DFT results

Crystal; Symmetry; System; Method; Remark; Result
CsCl-type iron monosilicide; -; (110) surface plane, thickness t = 5.8 Å; HSE06 hybrid DFT; -; density of states within about 0.2 eV of the Fermi energy 0.314 states/eV per atom
LaAu₂ZnAl; -; thin (100)-oriented layer, ~8 Å thick, outermost Al replaced by Ga; r2SCAN meta-GGA; -; density of states within about 0.2 eV of the Fermi energy 0.699 states/eV per atom
Y₂CuGa; #225; -; DFT (PBEsol); -; "density of states within about 0.2 eV of the Fermi energy 0.814 states/eV per atom; average band velocity magnitude at EF 2.361 10⁵ m/s; Hill shear modulus 36.42 GPa; Young's modulus (Voigt–Reuss–Hill average) 94.07 GPa; elastic stiffness c11 112.8 GPa; elastic stiffness c12 56.35 GPa"
ditantalum silicide (Ta₂Si); #140; (100) surface plane, thickness t = 12.3 Å; r2SCAN meta-GGA; -; density of states within about 0.2 eV of the Fermi energy 0.723 states/eV per atom
Ca4IrCu; C2/c; (001) surface, 10.6 Å film; vdW-DF3-opt1; -; density of states within about 0.2 eV of the Fermi energy 0.663 states/eV per atom
La₂SbTe₃; #129; (100) surface plane, thickness t = 4.4 Å; HSE06 hybrid DFT; -; density of states within about 0.2 eV of the Fermi energy 0.392 states/eV per atom
TiTaNb2C3; R3m; (11-20) surface, 4.7 Å film; r2SCAN meta-GGA; -; density of states within about 0.2 eV of the Fermi energy 0.596 states/eV per atom
BaRuIrGe₂; #119; (100) surface plane, thickness t = 12.8 Å; TASK; -; density of states within about 0.2 eV of the Fermi energy 0.381 states/eV per atom
Pt₃Ni; #166; (11-20) surface plane, thickness t = 5.4 Å; DFT (PBEsol); -; "density of states within about 0.2 eV of the Fermi energy 2.042 states/eV per atom; spin polarization P close to the Fermi level -27.35 %; highest spin moment of any atom 0.862 Bohr magnetons"
Sc₃Ag₂Ga₄; #12; (110) surface plane, thickness t = 11.8 Å; DFT (PBEsol); -; density of states within about 0.2 eV of the Fermi energy 0.593 states/eV per atom
Pd₄Au₃; #71; (010) surface plane, thickness t = 9.9 Å; HSE06 hybrid DFT; -; density of states within about 0.2 eV of the Fermi energy 0.481 states/eV per atom
HfTaGe; #129; (101) surface plane, thickness t = 10.2 Å; rev-vdW-DF2; -; density of states within about 0.2 eV of the Fermi energy 0.845 states/eV per atom
HfNbAg; #129; (100) surface plane, thickness t = 5.1 Å; HSE06 hybrid DFT; -; density of states within about 0.2 eV of the Fermi energy 0.687 states/eV per atom
MgAuZn₂; #119; (100) surface plane, thickness t = 10.1 Å; HSE06 hybrid DFT; -; density of states within about 0.2 eV of the Fermi energy 0.270 states/eV per atom
In2Ge; Fm-3m; -; WC; doubtful; density of states within about 0.2 eV of the Fermi energy 0.231 states/eV per atom
Mg5AgIn4; P4/mmm; -; r²SCAN+SOC; -; density of states within about 0.2 eV of the Fermi energy 0.350 states/eV per atom
LaIrAl₃; #107; -; vdW-DF-C09; -; density of states within about 0.2 eV of the Fermi energy 0.629 states/eV per atom
CaAgCuSi₂; #119; (100) surface plane, thickness t = 4.1 Å; HSE06 hybrid DFT; -; density of states within about 0.2 eV of the Fermi energy 0.504 states/eV per atom
PdSe2; -; (11-20) film, about 8 Å thick, with Pt for the outermost Pd; SOGGA; -; density of states within about 0.2 eV of the Fermi energy 0.663 states/eV per atom
Ti₂Si; #140; -; SCAN+rVV10; -; density of states within about 0.2 eV of the Fermi energy 0.458 states/eV per atom
SrNi2In2; -; (001) film, about 10 Å thick (on the ordered crystal's own axes), with Tl for the outermost In; DFT (PBEsol); doubtful; density of states within about 0.2 eV of the Fermi energy 0.698 states/eV per atom
TiNiZnIn; #216; (110) surface plane, thickness t = 8.7 Å; WC; doubtful: this method may have relaxed the cell to another structure than the given one; density of states within about 0.2 eV of the Fermi energy 0.529 states/eV per atom
Pt₅In; -; thin (010)-oriented layer, ~8 Å thick ({110} of the parent cubic lattice), outermost Pt replaced by Au; HISS; -; density of states within about 0.2 eV of the Fermi energy 0.433 states/eV per atom
CV₂; #60; (001) surface plane, thickness t = 5.0 Å; TASK; -; density of states within about 0.2 eV of the Fermi energy 0.500 states/eV per atom
TiNb; #139; (110) surface plane, thickness t = 8.2 Å; vdW-DF2; -; density of states within about 0.2 eV of the Fermi energy 1.486 states/eV per atom
YMnGe; #129; (100) surface plane, thickness t = 11.8 Å; r2SCAN meta-GGA; -; "density of states within about 0.2 eV of the Fermi energy 0.490 states/eV per atom; spin polarization P close to the Fermi level -32.62 %; highest spin moment of any atom 3.982 Bohr magnetons"
MgGdAg; #189; (10-10) surface plane, thickness t = 6.6 Å; r2SCAN meta-GGA; "not the ground state; doubtful: the cell's symmetry or starting geometry may have kept it from a lower structure"; "density of states within about 0.2 eV of the Fermi energy 0.726 states/eV per atom; spin polarization P close to the Fermi level 15.29 %"
TiV6Mo5; -; (010) film, about 13 Å thick ({110} on the underlying cubic axes); r2SCAN meta-GGA; -; density of states within about 0.2 eV of the Fermi energy 1.128 states/eV per atom
TiAl₁₂; #204; (001) surface plane, thickness t = 11.4 Å; MS1; -; density of states within about 0.2 eV of the Fermi energy 0.447 states/eV per atom
YRhSb; #216; -; HSE06 hybrid DFT; -; "density of states within about 0.2 eV of the Fermi energy 0.748 states/eV per atom; average band velocity magnitude at EF 4.762 10⁵ m/s"
Li₂PtAl; #216; (110) surface plane, thickness t = 8.5 Å; HSE12s; -; density of states within about 0.2 eV of the Fermi energy 0.320 states/eV per atom
PtPd2Al; I4/mcm; (101) surface, 11.1 Å film; DFT-LDA; -; density of states within about 0.2 eV of the Fermi energy 0.604 states/eV per atom